[PBEsol] monoclinic In₅NP₃Sb [No. 8]: volume = 24.9 Å³/atom
[PBEsol] tetragonal Ba₂LiAgCu₂As₄ [No. 115]: density of states within about 0.4 eV of the Fermi level = 0.361 states/eV per atom, energy of mixing from BaAgCuAs2 and BaLiCuAs2 in the P4/nmm structure = -15.08 meV/atom
[HSE06] orthorhombic In₆Ga₂As₄Sb₃P [No. 42] (remark: doubtful: it includes the strain energy of another functional's geometry): energy of mixing from In3GaAs2Sb2 and In3GaAs2P2 in the Pmm2 structure = 3.672 meV/atom
[LAK] RbNa2Au3Bi2 [R-3m], neutral Rb vacancy, 32-atom cell, from the pure elements (remark: doubtful: it includes the strain energy of another functional's geometry): formation energy = 1.44 eV
[HISS] orthorhombic Mg₅Rh₂Pt [No. 55], neutral point defect Va_Mg (13-fold site), 32-atom cell: density of states within about 0.4 eV of the Fermi level = 0.261 states/eV per atom
[PBEsol] Mg2Cd2Hg4Te3Se5 [I4mm] (remark: doubtful: the cell and its end members may not have kept one structure): energy of mixing from MgCdHg2Te4 and MgCdHg2Se4 in the P4mm structure = 41.50 meV/atom
[PBEsol] tetragonal ordered Mg₀.₅Zn₀.₅S [No. 122]: volume = 20.8 Å³/atom
[r²SCAN+rVV10] hexagonal LaZnSi [No. 194], point defect In_Si, 1 in 12: substitution energy = 0.93 eV
[evGW0@r²SCAN] Mo2SSeTe2 [C2/m]: calculated smallest direct gap = 1.562 eV
[MACE-MPA-0+D3(BJ) (machine-learned potential)] triclinic PbCdS₂ [No. 1], point defect Al_Cd (site 3 of 3), 1 in 6: substitution energy = -0.84 eV
[optB88-vdW] monoclinic PtPdSi₂ [No. 11], under -2% of biaxial strain in the (100) plane (on the ordered crystal's own axes): density of states within about 0.4 eV of the Fermi level = 0.245 states/eV per atom
[HSE06+D3(BJ)] LiScI4 [C2/m], Se substituting for I (next to 1 Li and 2 Sc), 1 in 24 (remark: doubtful: it includes the strain energy of another functional's geometry): substitution energy = 2.20 eV
[BEEF-vdW] monoclinic Ga₅ScN₆ [No. 12]: hole mass (harmonic mean over directions) = 0.628 m_e
[r²SCAN+D3(BJ)-ATM] trigonal ScZrN [No. 156], point defect C_N, 1 in 9: density of states within about 0.4 eV of the Fermi level = 0.693 states/eV per atom
[MACE-MPA-0 (machine-learned potential)] Pd2Ni [I4/mmm]: formation energy = 0.00 eV/atom
[SevenNet-l3i5 (machine-learned potential)] Y3AuAl3Si2 [P-62m]: bulk modulus = 85 GPa
[r²SCAN] Zr3SnO8 [Immm]: formation energy = -3.26 eV/atom
[PBEsol] tetragonal Co₅Cu₂Al₇ [No. 123]: density of states within about 0.4 eV of the Fermi level = 0.421 states/eV per atom, shear modulus (Hill average) = 102.7 GPa, Young's modulus (Hill average) = 257.0 GPa, elastic constant C11 = 282.4 GPa, elastic constant C12 = 119.4 GPa, elastic constant C13 = 128.5 GPa
[HSE06] monoclinic Hf₃TiV₂Ta₄C₁₀ [No. 6]: formation energy = -0.80 eV/atom
[HLE16] trigonal CsRhSe₂ [No. 164], neutral point defect Va_Cs, 36-atom cell: largest spin moment on one atom = 0.058 μB
[HSE06] hexagonal CoMoP₂ [No. 194] (remark: doubtful: it includes the strain energy of another functional's geometry): formation energy = -0.59 eV/atom
[PBEsol+DMFT] tetragonal BaMnFeAs₂(100) surface [No. 119], 5.9 Å film: largest lasting moment of a d shell in the paramagnet = 3.521 μB, largest instantaneous moment of a d shell = 3.669 μB
[rVV10] LiZrRhSn [F-43m], neutral Li-on-Zr antisite, 32-atom cell, from the pure elements (remark: doubtful: it includes the strain energy of another functional's geometry): formation energy = 1.68 eV
[LDA] monoclinic Mg₂CdZnSe₄(010) surface [No. 8], 10.4 Å film: ionization energy = 6.22 eV